* Gd₃RbK₂S₆ (C2/m): HSE06 net magnetic moment μ 1.75 Bohr magnetons per atom
* MoRu (Pm-3m): LDA net magnetic moment μ 0.00 Bohr magnetons per atom
* BaSrCrTaO₆ (F-43m): AM05 (remark: not the ground state) net magnetic moment μ 0.30 Bohr magnetons per atom
* CsLiMnTe₂ (I-4m2): r2SCAN (remark: not the ground state) net magnetic moment μ 1.00 Bohr magnetons per atom
* Ta₂W₂Co (I4/mmm): HSE06 (remark: not the ground state) net magnetic moment μ 0.36 Bohr magnetons per atom
* ZrNbFe2 (P4/mmm): LDA (remark: doubtful) net magnetic moment μ 0.26 Bohr magnetons per atom
* MnPbO3 (R-3): mBEEF net magnetic moment μ 0.00 Bohr magnetons per atom
* CaMnS₂O₈ (C2/m), on the lattice of CaCoS2O8: PBEsol net magnetic moment μ 0.42 Bohr magnetons per atom